Task: estimate the PBEsol ΔSCF on r2SCAN+rVV10 geometries result for a surface O atom (bonded to H and Hf, and to Hf of the adsorbate; donating an H bond to O; 0.1 Å above the adsorbate-free surface's top heavy atom) beside intact adsorbed HfCp2Cl2 on (-111)-oriented monoclinic HfO2 after surface hydroxylation (2.3 × 10¹⁴ terminal and 2.3 × 10¹⁴ bridging OH groups/cm²) (adsorbed at an areal density of 0.76/nm²) (remark: its lab check passed, but had no case like this).
Answer: E_B(O 1s) (adsorbate-free surface E_vac = 0, calibrated to one experimental line) 536.34 eV and O 1s binding energy shift relative to the substrate peak 0.99 eV